DFT results

compound  case  functional  remark  QCC C_Q for Zn-67 [MHz]  η_Q
melt-quenched amorphous InGaZnO4 (quench rate 270 K/ps)  Zn atom (bonded to 4 O; 3.63 Å from the defect) at an O vacancy holding one H (charge -1; as H on metal; the missing O was bonded to 1 In, 1 Ga and 2 Zn; nearest metals Ga at 1.9 Å, In at 2.2 Å, Zn at 2.2 Å, Zn at 2.7 Å and Zn at 3.6 Å)  r²SCAN  such values missed their lab check; a learned potential made the glass; it may ionize in a larger cell; metals trap two of the electrons, and in HSE06 such forms are almost never as stable as charge +1; the sign means little, as η is near 1  15.6  0.94